DFT results

PBEsol predicts that tetragonal PdIrGe [P4/nmm] has a formation energy from the elements of -0.25 eV per atom.